Simulation summary

amorphous oxide of Ga and Zn in the atomic ratio 1:1, Ga atom (bonded to 4 O; 2.63 Å from the defect) at interstitial H (charge -1; as a hydroxyl; nearest metals Zn at 2.3 Å, Zn at 2.4 Å, Ga at 2.6 Å, Zn at 2.9 Å and Ga at 2.9 Å)
functional: HSE06 on r2SCAN geometries
remark: such values missed their lab check; a learned potential made the glass; metals trap two of the electrons; includes a lasting rearrangement of the glass; the sign means little, as η is near 1
⁷¹Ga quadrupole coupling constant (C_Q): -12.8 MHz

amorphous oxide of In and Ga in the atomic ratio 1:5, O atom (bonded to 1 In and 2 Ga; 3.60 Å from the defect) at interstitial H (charge -1; as H on metal; nearest metals Ga at 1.7 Å, In at 1.8 Å, Ga at 2.3 Å, In at 2.8 Å and Ga at 3.6 Å)
functional: HSE06 on r2SCAN geometries
remark: such values missed their lab check; a learned potential made the glass; usually not the lowest form at this charge
nuclear quadrupole coupling constant C_Q of ¹⁷O: 4.82 MHz

4H-silicon carbide, Crᵢ diffusion, path: the lowest for long-range travel within one plane, charge +1
functional: DFT (r2SCAN)
remark: a change of spin could lower the barrier; not checked against measurements
diffusion barrier: 3.22 eV
migration volume ΔVm = ∂Em/∂P: 8.5 Å³

m-hafnium dioxide, osmium atom occupying a hafnium lattice site, charge +3, spin 1/2, about C1 symmetry, nucleus: O with 1 Os at 2.16 Å, 3 Hf at 2.19 to 2.29 Å and 1 O at 2.47 Å, 2.16 Å from the atom with the most spin
functional: r2SCAN on HSE06 geometries
nuclear quadrupole coupling constant of ¹⁷O: -4.84 MHz
N↑ − N↓ in the atom's Voronoi cell: 0.021 electrons

hexagonal hafnium (space group P6₃/mmc, #194), solute Ge atoms
functional: RPBE on r2SCAN geometries
remark: the same calculation in r2SCAN missed its lab check on differences between solutes
Q_vac (equilibrium, from the most stable site): 2.84 eV

unpassivated θ-TaN(0001), Ta-terminated, ordered monolayer of the phosphonic acid C18H39O3P (R-PO(OH)2 → RPO3H* + ½ H2, R = octadecyl), molecular coverage 4.48 nm⁻², 1 per periodic cell
functional: optB88-vdW on rev-vdW-DF2 geometries
remark: this kind of calculation missed its lab check; such changes were mostly too negative; noisy by about 0.05 eV
work function shift relative to the uncoated surface: -3.43 eV

a shorted capacitor of polar (Pca21) Hf0.5Zr0.5O2 (111) between Rh(111) electrodes, 6 cation planes thick, ordered alloy, fcc Rh strained to fit the film, abrupt single-domain model, polarization counted from cubic fluorite, with 1/2 F added for each outermost cation at its top interface, polarized toward the top interface
functional: RPBE on r2SCAN+rVV10 geometries
remark: not checked against measurements; rough, as the potential in the film isn't linear; the film became distorted at an interface
Δ(E_CBM − EF) at the top interface relative to the stoichiometric termination: 0.32 eV

Pt(111)-(2×2) with 0.25 ML of O in fcc sites, C atom (in C2H3O; bonded to O and C, and to O of the surface) of reacted acetic acid (split into C2H3O (on O and Pt) and OH (on Pt)), coverage = 0.94/nm2
functional: RPBE ΔSCF on r2SCAN+rVV10 geometries
remark: other products may be lower
C 1s core-level binding energy (CLBE, Fermi-level reference, aligned to one measured peak): 286.82 eV